Computed values

[HSE06+SOC] Sr2CaTeO6 (P21/c), electrons: highest power factor over relaxation time (300 K) = 2.8 ×10¹⁰ W/(m K² s), highest power factor over relaxation time (600 K) = 9.4 ×10¹⁰ W/(m K² s), highest power factor over relaxation time (900 K) = 19 ×10¹⁰ W/(m K² s)
[r2SCAN meta-GGA] Ba6Zn7F26 (C2/m, #12) (remark: has imaginary modes; without LO-TO splitting): highest zone-center phonon frequency = 495 cm-1
[r2SCAN and r2SCAN+rVV10] HgGeSe (Pmn21, #31) (remark: signs depend on the cell's orientation): electrons' part of the Pockels coefficient (r33) = 1.19 pm/V, electrons' part of the Pockels coefficient (r13) = 0.25 pm/V, electrons' part of the Pockels coefficient (r23) = 0.05 pm/V, electrons' part of the Pockels coefficient (r42) = 0.05 pm/V, electrons' part of the Pockels coefficient (r51) = 0.21 pm/V
[r2SCAN+SOC] BaLaCuS3 (Pnma) (remark: The undoped crystal's own electrons and holes change the coefficient by 10 μV/K or more up to 10¹⁸ per cm³ at 900 K, and the second set's often at heavier doping and lower temperature too. Those values hang on the gap, and on giving electrons and holes the same relaxation time. r2SCAN usually makes a gap too narrow. HSE06 gives these bands a gap of 1.92 eV): undoped conductivity over relaxation time (a, 900 K) = 0.0026 ×10¹⁸ per Ω m s, undoped conductivity over relaxation time (b, 900 K) = 0.0055 ×10¹⁸ per Ω m s, undoped conductivity over relaxation time (c, 900 K) = 0.0020 ×10¹⁸ per Ω m s
[r2SCAN meta-GGA] NaPdPS4 (I4/mcm, #140): static dielectric constant = 8.1
[r2SCAN meta-GGA] Cu2FeSnS4 (P-42m): mean on site force constant (Cu) = 64 N/m, mean on site force constant (Fe) = 128 N/m, mean on site force constant (Sn) = 194 N/m, mean on site force constant (S) = 142 N/m
[r2SCAN meta-GGA] HfZr2C3 (P-3m1, #164): electron phonon coupling lambda = 0.19, three lowest branches share of lambda = 16 %, superconducting temperature = 0.00 K, superconducting temperature anisotropic = 0.00 K, Sommerfeld coefficient with phonon enhancement = 2.1 mJ/(K² mol of formula units), states of both spins at Fermi level = 0.13 per eV per atom
[r2SCAN meta-GGA] Nd3UO6Cl3 (P63/m, #176): static dielectric constant = 20.5
[r2SCAN+SOC] ordered Ba0.5Sr0.5AgP (P-3m1, #164) (remark: The undoped crystal's own electrons and holes change the coefficient by 10 μV/K or more up to 10¹⁹ per cm³ at 600 K and up to 10¹⁹ at 900 K, and the second set's often at heavier doping and lower temperature too. Those values hang on the gap, and on giving electrons and holes the same relaxation time. r2SCAN usually makes a gap too narrow. HSE06 gives these bands a gap of 0.72 eV): undoped Seebeck coefficient (300 K) = 349 μV/K, undoped Seebeck coefficient (600 K) = 189 μV/K, undoped Seebeck coefficient (900 K) = 132 μV/K
[r2SCAN meta-GGA] Rh2CuB (Cmcm, #63): resistivity at 300 K (a) = 9.3 μΩ cm, resistivity at 300 K (b) = 23 μΩ cm, resistivity at 300 K (c) = 14 μΩ cm
[r2SCAN+rVV10] RhSiTe3 (R-3, #148) (remark: without LO-TO splitting): highest zone-center phonon frequency = 503 cm-1
[r2SCAN meta-GGA] Ca2ZnPN (P21/m, #11): formation energy = -1.05 eV/atom
[r2SCAN meta-GGA] Ba3Ho2Cu2PtO10 (C2/m, #12), for T = 600 K: lattice thermal conductivity = 2.0 W/(m K), isotopically pure lattice thermal conductivity = 2.0 W/(m K), lattice thermal conductivity in 100 nm grains = 1.7 W/(m K), lattice thermal diffusivity = 0.74 mm²/s, isochoric heat capacity = 2.76 MJ/(m³ K), heat capacity weighted anharmonic linewidth percent of frequency = 4.8
[r2SCAN and r2SCAN+rVV10] ordered In0.5Ga0.5Se0.5S0.5 (P-3m1, #164): highest polar longitudinal frequency = 302 cm-1
[r2SCAN meta-GGA] Zr5GeSb3 (P63/mcm): plasma energy (a) = 2.5 eV, plasma energy (c) = 3.3 eV
[r2SCAN+rVV10] BAsO3 (P21/c, #14), for T = 300 K: lattice thermal conductivity = 1.9 W/(m K), isotopically pure lattice thermal conductivity = 1.9 W/(m K), lattice thermal conductivity in 100 nm grains = 1.6 W/(m K), lattice thermal diffusivity = 0.91 mm²/s, isochoric heat capacity = 2.09 MJ/(m³ K), heat capacity weighted anharmonic linewidth percent of frequency = 2.5